Ge3Si13 in Cm, +2% uniaxial strain along [100], other dimensions held by GFN1-xTB (tight binding) → conduction-band effective mass 0.37 m_e